Calculated properties

C20H10N4O4 (Cmce) | r2SCAN+SOC | valence-band spin splitting Δv 0.00 meV | linear-in-k valence-band spin-splitting parameter 0.00 eV Å | SOC-induced conduction-band spin splitting 0.00 meV | spin-splitting coefficient αCB 0.00 eV Å
BaC2MgO6 (R-3c) | r2SCAN+SOC | valence-band spin splitting Δv 0.00 meV | linear-in-k valence-band spin-splitting parameter 0.00 eV Å | SOC-induced conduction-band spin splitting 0.00 meV | spin-splitting coefficient αCB 0.00 eV Å
HO5SSc (C2/c) | r2SCAN+SOC | valence-band spin splitting Δv 0.00 meV | linear-in-k valence-band spin-splitting parameter 0.00 eV Å | SOC-induced conduction-band spin splitting 0.00 meV | spin-splitting coefficient αCB 0.00 eV Å
In4Se4Sn (Pa-3) | r2SCAN+SOC | valence-band spin splitting Δv 0.00 meV | linear-in-k valence-band spin-splitting parameter 0.00 eV Å | SOC-induced conduction-band spin splitting 0.00 meV | spin-splitting coefficient αCB 0.00 eV Å
AgCl6MgRh (P-31c) | r2SCAN+SOC | valence-band spin splitting Δv 0.00 meV | linear-in-k valence-band spin-splitting parameter 0.00 eV Å | SOC-induced conduction-band spin splitting 0.00 meV | spin-splitting coefficient αCB 0.00 eV Å
AgAsP2Se6 (R-3) | r2SCAN+SOC | valence-band spin splitting Δv 0.00 meV | linear-in-k valence-band spin-splitting parameter 0.00 eV Å | SOC-induced conduction-band spin splitting 0.00 meV | spin-splitting coefficient αCB 0.00 eV Å
RhP3O9 (P-1) | r2SCAN+SOC | valence-band spin splitting Δv 0.00 meV | linear-in-k valence-band spin-splitting parameter 0.00 eV Å | SOC-induced conduction-band spin splitting 0.00 meV | spin-splitting coefficient αCB 0.00 eV Å
Sr2(C2HO4)2(C2O4)·2H2O (P21/c) | r2SCAN+SOC | valence-band spin splitting Δv 0.00 meV | linear-in-k valence-band spin-splitting parameter 0.00 eV Å | SOC-induced conduction-band spin splitting 0.00 meV | spin-splitting coefficient αCB 0.00 eV Å
Tl4V2O7 (P-3m1) | r2SCAN+SOC | valence-band spin splitting Δv 0.00 meV | linear-in-k valence-band spin-splitting parameter 0.00 eV Å | SOC-induced conduction-band spin splitting 0.00 meV | spin-splitting coefficient αCB 0.00 eV Å
C7H11N3O4 (P21) | r2SCAN+SOC | valence-band spin splitting Δv 0.00 meV | SOC-induced conduction-band spin splitting 0.00 meV
AsBrCdHg (Pmma) | r2SCAN+SOC | valence-band spin splitting Δv 0.00 meV | linear-in-k valence-band spin-splitting parameter 0.00 eV Å | SOC-induced conduction-band spin splitting 0.00 meV | spin-splitting coefficient αCB 0.00 eV Å
HO7RbSe2Zn2 (P-1) | r2SCAN+SOC | valence-band spin splitting Δv 0.00 meV | linear-in-k valence-band spin-splitting parameter 0.00 eV Å | SOC-induced conduction-band spin splitting 0.00 meV | spin-splitting coefficient αCB 0.00 eV Å